Simulation summary

BeSiP2 in Pna21 by hybrid DFT (HSE06) → theoretical direct band gap 2.08 eV
La3MnBi5 in P63/mcm by DFT (PBE) → heat of formation -0.64 eV/atom
silver tetrachloroaluminate in P-42c by hybrid DFT (HSE06) → theoretical energy gap 5.09 eV
Zr2Rh2Sn in P4/mbm by DFT (r2SCAN) → heat of formation -0.82 eV/atom
La3Mn2N5 in Immm by DFT (r2SCAN) → total magnetic moment per atom 0.00 Bohr magnetons per atom
CsAuTe in Pmma by r²SCAN+rVV10 → total magnetic moment per atom 0.00 Bohr magnetons per atom
Li3BN2 in P42/mnm by r²SCAN+rVV10 → theoretical energy gap 3.99 eV
CoAlH6 in R-3, start: HSE06 by derived from G₀W₀@HSE06 → decrease in the HSE06 bandgap due to the G₀W₀ correction -0.44 eV
pentaborane in I4mm by r²SCAN+D4 → heat of formation -0.04 eV/atom
Bi2CuS3Cl in Cm by hybrid DFT (HSE06) → theoretical direct band gap 1.34 eV
KB2H7 in Imm2 by DFT (PBE) → mean atomic volume 12.4 Å^3/atom
BaPt3B2 in P6/mmm by DFT (r2SCAN) → rigidity modulus 63 GPa, Young's modulus E 168 GPa
CsPbClF2 in P4/mbm by hybrid DFT (HSE06) → theoretical direct band gap 3.56 eV
Na2PbI4 in I4/mmm by hybrid DFT (HSE06) → theoretical direct band gap 2.44 eV
TaCo2Ni in Ama2 by DFT (r2SCAN) → theoretical energy gap 0.00 eV
La3W2N7 in Fmm2 by DFT (PBE) → theoretical energy gap 0.72 eV